Compound	Symmetry	Theory	Electron effective mass along the b axis [m_0]	Effective mass of electrons at an angle of 5° to the crystallographic a axis [m_0]	Electron effective mass in a direction tilted 5 degrees from the perpendicular to the ab plane [m_0]
K2PbSc2O6	C2/m	r2SCAN	0.69	0.73	1.4